Calculated properties

- As3Se2 (R-3m): DFT (r2SCAN) free-carrier plasma frequency 3.1 eV, RMS Fermi speed 0.48 ×10⁶ m/s, total density of states at E_F (spin up + spin down) 0.38 per eV per atom, λ_e-ph 0.51, transport electron-phonon coupling constant 0.56, median phonon energy weighted by α_tr²F(ω)/ω 11 meV
- Np (Pnma): PBEsol with spin–orbit coupling free-carrier plasma frequency 2.0 eV, RMS Fermi speed 0.11 ×10⁶ m/s, total density of states at E_F (spin up + spin down) 2.30 per eV per atom, λ_e-ph 0.37, transport electron-phonon coupling constant 0.38, median phonon energy weighted by α_tr²F(ω)/ω 14 meV
- ThNiSi (I41md): DFT (r2SCAN) free-carrier plasma frequency 3.1 eV, RMS Fermi speed 0.30 ×10⁶ m/s, electron–phonon coupling-weighted log-average phonon energy ħω_log 13 meV, Allen–Dynes root-mean-square phonon frequency ω_2 18 meV, electron-phonon coupling constant λ times mean square phonon energy 210 meV², phonon energy at which the cumulative electron-phonon coupling λ(ω) reaches half its total 12 meV
- L10 TiGa: DFT (r2SCAN) free-carrier plasma frequency 5.1 eV, RMS Fermi speed 0.50 ×10⁶ m/s, electron–phonon coupling-weighted log-average phonon energy ħω_log 21 meV, Allen–Dynes root-mean-square phonon frequency ω_2 24 meV, electron-phonon coupling constant λ times mean square phonon energy 200 meV², phonon energy at which the cumulative electron-phonon coupling λ(ω) reaches half its total 22 meV